DFT results

DFT-r2SCAN run on SrSn4 [Imma] finished: N(E_F) = 0.44 per eV per atom
DFT-r2SCAN run on MgTiPd2Ga2 [P-3m1] finished: N(E_F) = 0.60 per eV per atom
DFT-r2SCAN run on Mg6PtCu2 [Immm] finished: N(E_F) = 0.36 per eV per atom
DFT-r2SCAN run on Ta5GaSi2 [I4/mcm] finished: N(E_F) = 0.20 per eV per atom
DFT-r2SCAN run on TaRu2Au [P4/mmm] finished: N(E_F) = 0.51 per eV per atom
DFT-r2SCAN run on NiIrCuGa [Pmmm] finished: N(E_F) = 0.68 per eV per atom
DFT-r2SCAN run on YVSi [P4/nmm] finished: N(E_F) = 0.41 per eV per atom
DFT-r2SCAN run on ZrRhZn [P-62m] finished: N(E_F) = 0.68 per eV per atom
DFT-r2SCAN run on RhIrGe2 [P21/m] finished: N(E_F) = 0.48 per eV per atom
DFT-r2SCAN run on MgZnGe [Pnma] finished: N(E_F) = 0.19 per eV per atom
DFT-r2SCAN run on Er5Pt4 [Pnma] finished: N(E_F) = 0.62 per eV per atom
r2SCAN+rVV10 run on RuZnSb6 [C2/m] finished: N(E_F) = 0.47 per eV per atom